Co4Ni2Pt3 in C2/m by PBEsol => ΔH_mix relative to Ni2Pt (P-3m1) and Co2Pt (P-3m1) -6.715 meV/atom, νH 0.295, longitudinal acoustic velocity (polycrystalline average) 5.365 km/s, S-wave velocity of the polycrystalline material 2.892 km/s, Debye temperature from elastic constants 416.2 K